We ran r2SCAN on CaRh₂Zn₄ [No. 136] and found that its Rh 4d electron count per atom (filled states) is 9.0, its rhodium 4d band centre (filled states only, Fermi level at zero) is -1.98 eV, its Zn 3d electron count per atom (filled states) is 10 and its zinc 3d band centre (filled states only, Fermi level at zero) is -7.29 eV.
When Ta₃Cr [No. 71] is calculated with r2SCAN, the Ta 5d electron count per atom (filled states) is 4.0, the tantalum 5d band centre (filled states only, Fermi level at zero) is -2.02 eV, the Cr 3d electron count per atom (filled states) is 5.2 and the chromium 3d band centre (filled states only, Fermi level at zero) is -1.34 eV.